trigonal Mg₃O₂ in P-3m1, no. 164
functional: DFT (r2SCAN)
V/N: 11.7 Å³ per atom

trigonal Ba₂Ag₂PbBi₂Te₄ in P-3m1, no. 164
functional: r2SCANh
net magnetization: 0.00 μ_B/atom